Relaxed structures from a DFT study of these cases:
- bulk wurtzite AlN; stress-free
- bulk CsCl-type RuAl; stress-free
- a shorted capacitor of wurtzite AlN (0001) between RuAl(110) electrodes; 8 cation planes thick, CsCl-type RuAl strained to fit the film, abrupt single-domain model

They can include metastable forms, forms that only their symmetry keeps from distorting, and reference structures, such as a clean host or a free molecule. Many lattices were held, and may come from another functional. Learned potentials proposed many of the starting structures, and made any amorphous part.

A periodic stack of film and electrode (110 Al, 80 N and 30 Ru atoms), relaxed in r2SCAN+rVV10 with its third lattice vector free:
220
Lattice="0 5.3705 0 -15.5034 0 0 -7.5858 2.0337 30.5279" pbc="T T T"
Al -0.042 0.074 0.017
Al -4.704 2.638 0.031
Al -14.031 2.728 0.019
Al -10.931 2.706 0.045
Al -9.358 5.343 0.012
N -14.034 2.708 1.913
N -10.918 2.696 1.939
N -7.809 2.657 1.874
N -4.717 2.684 1.92
N -1.593 2.705 1.893
N -6.268 5.337 1.876
N -15.565 5.391 1.897
N -12.46 5.388 1.906
N -9.344 5.363 1.913
N -3.14 5.391 1.894
Al -14.005 0.914 2.485
Al -10.905 0.897 2.483
Al -7.801 0.876 2.49
Al -4.713 0.881 2.465
Al -1.609 0.92 2.491
Al -15.568 3.603 2.503
Al -12.47 3.6 2.487
Al -9.357 3.571 2.486
Al -6.27 3.563 2.489
Al -3.156 3.594 2.466
N -14.015 0.907 4.382
N -10.908 0.895 4.384
N -7.803 0.894 4.386
N -4.714 0.89 4.374
N -1.611 0.909 4.389
N -15.568 3.597 4.393
N -12.468 3.589 4.386
N -9.353 3.577 4.384
N -6.266 3.578 4.385
N -3.162 3.587 4.374
Al -14.015 2.695 4.969
Al -10.915 2.688 4.958
Al -7.812 2.683 4.976
Al -4.71 2.684 4.957
Al -1.614 2.699 4.972
Al -15.562 5.386 4.974
Al -12.464 5.379 4.966
Al -9.361 5.369 4.963
Al -6.258 5.367 4.973
Al -3.161 5.374 4.964
N -17.118 2.694 6.87
N -14.017 2.69 6.862
N -10.916 2.689 6.857
N -7.811 2.687 6.871
N -4.711 2.686 6.862
N -15.564 5.378 6.865
N -12.467 5.376 6.861
N -9.364 5.373 6.858
N -6.259 5.369 6.875
N -3.164 5.373 6.87
Al -17.11 0.9 7.445
Al -10.917 0.899 7.444
Al -7.819 0.894 7.444
Al -15.561 3.588 7.45
Al -12.466 3.585 7.445
Al -9.37 3.584 7.443
Al -14.013 0.902 7.451
Al -4.711 0.901 7.452
Al -6.26 3.576 7.452
Al -3.165 3.581 7.454
N -17.11 0.898 9.338
N -14.016 0.902 9.344
N -10.918 0.899 9.338
N -7.822 0.894 9.336
N -15.563 3.587 9.344
N -12.469 3.584 9.339
N -9.37 3.585 9.336
N -4.712 0.906 9.363
N -6.258 3.575 9.36
N -3.168 3.579 9.365
Al -17.101 2.684 9.925
Al -14.012 2.69 9.941
Al -10.922 2.688 9.928
Al -7.831 2.683 9.915
Al -15.558 5.375 9.937
Al -12.468 5.373 9.932
Al -9.376 5.372 9.931
Al -6.275 5.376 9.909
Al -3.149 5.379 9.917
Al -4.713 2.69 9.958
N -17.097 2.684 11.82
N -14.015 2.689 11.836
N -10.922 2.688 11.817
N -7.835 2.682 11.804
N -15.565 5.376 11.831
N -12.469 5.372 11.819
N -9.371 5.373 11.826
N -6.277 5.378 11.801
N -3.144 5.382 11.813
N -4.713 2.691 11.925
Al -4.714 0.839 12.378
Al -17.096 0.905 12.441
Al -14.009 0.896 12.435
Al -10.93 0.902 12.422
Al -7.829 0.901 12.42
Al -15.553 3.591 12.436
Al -12.463 3.588 12.431
Al -9.383 3.58 12.42
Al -6.333 3.607 12.374
Al -3.097 3.609 12.383
N -18.651 3.602 14.3
N -15.585 3.598 14.323
N -12.459 3.59 14.316
N -9.352 3.579 14.303
N -6.287 3.596 14.285
N -4.712 6.241 14.298
N -17.123 6.277 14.336
N -14.013 6.266 14.32
N -10.93 6.279 14.304
N -7.796 6.265 14.304
Al -4.718 2.691 14.38
Al -14.018 2.695 14.898
Al -10.908 2.695 14.93
Al -7.819 2.675 14.936
Al -9.382 5.383 14.878
Al -17.112 2.693 14.96
Al -18.657 5.381 14.954
Al -15.554 5.387 14.953
Al -12.462 5.371 14.952
Al -6.27 5.367 14.954
N -9.39 5.402 16.731
N -17.172 2.711 16.837
N -14.054 2.708 16.753
N -10.879 2.719 16.814
N -7.792 2.659 16.811
N -18.704 5.364 16.825
N -15.558 5.42 16.849
N -6.235 5.356 16.82
N -12.462 5.36 16.851
Al -9.32 3.656 17.411
Al -7.853 6.206 17.426
Al -12.484 3.525 17.478
Al -15.566 3.601 17.469
Al -17.125 6.28 17.522
Al -13.974 6.331 17.466
Al -10.93 6.313 17.508
Al -18.637 3.636 17.634
Al -4.714 6.203 17.605
Al -6.485 3.674 17.772
Ru -20.308 2.627 19.374
Ru -12.895 2.397 19.812
Ru -7.782 4.408 19.845
Ru -9.966 5.817 19.833
Ru -15.463 4.367 19.881
Al -12.734 5.103 19.922
Ru -17.968 6.038 19.907
Al -15.516 1.71 20.003
Al -7.455 1.718 20.012
Al -10.214 3.095 19.957
Al -17.87 3.364 20.12
Al -5.053 5.179 20.082
N -12.753 2.394 21.939
Al -6.282 3.397 21.894
Al -14.285 3.502 21.855
Ru -11.473 4.164 21.906
Al -11.204 6.709 21.858
Al -19.262 1.617 21.986
Ru -8.84 2.421 21.963
Ru -19.266 4.263 22.026
Al -8.866 5.108 22.026
Al -16.722 5.222 21.98
Ru -14.075 6.082 21.977
Ru -6.274 6.085 21.988
Ru -16.705 2.493 22.06
Ru -15.361 4.3 23.926
Al -15.439 1.633 24.04
Ru -20.562 2.462 24.031
Ru -12.779 2.476 23.97
Al -10.146 3.283 23.984
Ru -7.596 4.223 23.958
Al -12.751 5.137 23.973
Ru -10.178 5.938 23.997
Al -7.578 6.876 24.031
Al -17.987 3.399 24.112
Al -20.516 5.133 24.089
Ru -17.966 6.062 24.057
Al -6.518 3.374 25.937
Al -14.118 3.485 25.929
Al -16.447 5.118 25.936
Al -11.45 6.909 25.919
Ru -8.915 2.326 26.028
Ru -11.498 4.223 26.021
Al -8.85 4.988 26.022
Ru -14.022 6.189 25.979
Al -19.26 6.983 26.008
Ru -16.667 2.528 26.194
Ru -21.781 5.973 26.174
Ru -19.221 4.296 26.32
Ru -12.583 2.725 27.871
Ru -20.894 2.76 27.915
Ru -17.555 5.818 27.908
Ru -10.362 5.858 27.946
Al -10.073 3.152 28.012
Ru -15.086 4.365 28.037
Al -12.871 5.502 27.995
Al -7.775 6.603 27.971
Al -15.19 7.198 28.018
Al -18.304 2.88 28.159
Ru -7.81 4.089 28.197
Al -20.197 5.717 28.155
N -15.389 2.832 29.835
N -13.841 5.526 29.838
N -9.182 3.007 29.892
N -7.641 5.706 29.867
N -12.306 2.909 30.022
N -21.577 2.981 29.985
N -18.448 2.966 30.042
N -20.075 5.618 30.036
N -16.984 5.604 29.988
N -10.767 5.619 30.045
Al -10.755 2.038 30.508
Al -20.032 2.064 30.516
Al -15.434 4.663 30.506
Al -9.202 4.791 30.515
Al -13.823 7.357 30.489
